First-principles data

formula; symmetry; case; functional; bulk value of the shortest F bond length [Å]; Lowdin charge of F, bulk [e]
iridium; Fm3̄m, #225; interstitial F at the 60° dislocation with Burgers vector b = 1/2⟨110⟩, 1/2⟨110⟩(111) slip system, dislocation line along ⟨110⟩, one defect every 8.1 Å along the dislocation; DFT-PBEsol; 1.99; -0.38